amorphous InGaZnO₄ generated with a cooling rate of 3 K/ps, Zn atom (bonded to 4 O at 1.94 to 1.97 Å), defect-free quenched configuration #2 | r²SCAN with semicore states (remark: such values missed their lab check; a learned potential made the glass) | nuclear quadrupole coupling constant C_Q of ⁶⁷Zn: -14.1 MHz